1. Ag2CdSnS4 (I-42m): vdW-DF-cx ω_max(Γ) of the simulation cell 325.6 cm⁻¹
2. CoNiAs (P4/nmm): DFT-r2SCAN ω_max(Γ) of the simulation cell 349.3 cm⁻¹
3. rutile HfO2: DFT-PBEsol ω_max(Γ) of the simulation cell 787.3 cm⁻¹
4. Bi3SbSi2O10 (No. 1): DFT-r2SCAN ω_max(Γ) of the simulation cell 1042 cm⁻¹
5. ordered Ge0.5Sn0.5Se (No. 12): DFT-r2SCAN (remark: doubtful: differences from other cells or methods may come from unequal k-meshes, smearings or other settings) ω_max(Γ) of the simulation cell 151.9 cm⁻¹
6. GaInZnTe2S2 (No. 1): DFT-HSE06 ω_max(Γ) of the simulation cell 325.0 cm⁻¹, alloy formation enthalpy from the I-4 parent compounds ZnInGaTe4 and ZnInGaS4 24.89 meV/atom
7. Sn2Ca6NF (No. 225): DFT (LDA) ω_max(Γ) of the simulation cell 452.4 cm⁻¹
8. SrOs2O6 (P-31m): DFT-r2SCAN ω_max(Γ) of the simulation cell 671.1 cm⁻¹
9. InGa3Sb3As (Pmm2): DFT-PBEsol ω_max(Γ) of the simulation cell 235.7 cm⁻¹, alloy formation enthalpy from the Pmm2 parent compounds InGa3As4 and InGa3Sb4 22.35 meV/atom
10. RhBiS (P213): DFT-r2SCAN ω_max(Γ) of the simulation cell 312.0 cm⁻¹
11. RbNbO3 (P4mm): DFT-PBEsol ω_max(Γ) of the simulation cell 886.7 cm⁻¹
12. MoC (No. 11): PET-OMat-S (machine-learned potential) ω_max(Γ) of the simulation cell 591.4 cm⁻¹
13. NiO (No. 166), [11-20] axis strained uniaxially by -0.75%: SevenNet-l3i5 (machine-learned potential) ω_max(Γ) of the simulation cell 388.6 cm⁻¹, E_strain 0.329 meV/atom, uniaxial normal stress (compression negative) -1.484 GPa
14. Pb3SnO8 (No. 6): DFT-r2SCAN ω_max(Γ) of the simulation cell 597.6 cm⁻¹, alloy formation enthalpy from the Pnma parent compounds PbO2 and SnO2 10.92 meV/atom
15. Cu2MgSiS2Te2 (No. 5): DFT-r2SCAN ω_max(Γ) of the simulation cell 462.3 cm⁻¹
16. WSr2O5 (No. 15), (001) in-plane biaxial strain of +2.4%: PET-OMAD-S (machine-learned potential) ω_max(Γ) of the simulation cell 918.3 cm⁻¹, E_strain 7.476 meV/atom, average of the two in-plane principal stresses (tension taken as positive) 2.791 GPa
17. InNa3I5Cl (No. 1): DFT-r2SCAN ω_max(Γ) of the simulation cell 189.5 cm⁻¹, alloy formation enthalpy from the R-3 parent compounds Na3InCl6 and Na3InI6 9.029 meV/atom
18. CdP2 (I4122): DFT-PBEsol ω_max(Γ) of the simulation cell 445.4 cm⁻¹
19. ordered In2Se2.5S0.5 (No. 8): PET-MAD-S 1.6+D3(BJ) (machine-learned potential) ω_max(Γ) of the simulation cell 291.9 cm⁻¹, alloy formation enthalpy from the Cm parent compounds In2S3 and In2Se3 3.594 meV/atom
20. Pb3Cl3IBr2 (No. 146): DFT (LDA) ω_max(Γ) of the simulation cell 167.0 cm⁻¹, alloy formation enthalpy from the P3m1 parent compounds PbClI and PbClBr 2.675 meV/atom, harmonic mean of the directional hole effective masses 0.715 m_0, Hill-averaged shear modulus G_H 8.33 GPa, Young's modulus (Voigt–Reuss–Hill average) 22.20 GPa, Poisson's ratio (Voigt–Reuss–Hill average) 0.333
21. ordered CaHf0.5Zr0.5O3 (No. 12): vdW-DF3-opt1 ω_max(Γ) of the simulation cell 725.4 cm⁻¹
22. KHIBr (No. 186): PET-OMat-S+D3(BJ) (machine-learned potential) ω_max(Γ) of the simulation cell 1459 cm⁻¹, alloy formation enthalpy from the P63/mmc parent compounds KHBr2 and KHI2 1.973 meV/atom
23. Al3Ir3TiHf2Mg3 (No. 44): DFT-r2SCAN ω_max(Γ) of the simulation cell 389.9 cm⁻¹, alloy formation enthalpy from the F-43m parent compounds MgTiIrAl and MgHfIrAl 1.195 meV/atom
24. KSeO4 (No. 2): DFT-HSE06 ω_max(Γ) of the simulation cell 987.2 cm⁻¹
25. ZnSe (No. 181): DFT-r2SCAN ω_max(Γ) of the simulation cell 227.9 cm⁻¹
26. HgSr2F6 (No. 71): DFT-r2SCAN ω_max(Γ) of the simulation cell 350.4 cm⁻¹
27. PdFe (No. 70): EAM (force field) ω_max(Γ) of the simulation cell 236.2 cm⁻¹
28. ordered Sn0.5Ge0.5O2 (No. 14): HISS ω_max(Γ) of the simulation cell 770.5 cm⁻¹, alloy formation enthalpy from the Pa-3 parent compounds SnO2 and GeO2 -0.249 meV/atom
29. Sc4S3O4 (Amm2): MACE-MPA-0+D3(BJ) (machine-learned potential) ω_max(Γ) of the simulation cell 557.3 cm⁻¹
30. Mg2Ca2AsSe2Cl (No. 44): PBE0 ω_max(Γ) of the simulation cell 288.1 cm⁻¹, alloy formation enthalpy from the I4/mmm parent compounds Ca4AsSe2Cl and Mg4AsSe2Cl 34.93 meV/atom
31. Ti2Ru (No. 139): PET-OMat-S (machine-learned potential) ω_max(Γ) of the simulation cell 333.6 cm⁻¹
32. AgBC4P4 (No. 215): DFT-r2SCAN ω_max(Γ) of the simulation cell 1505 cm⁻¹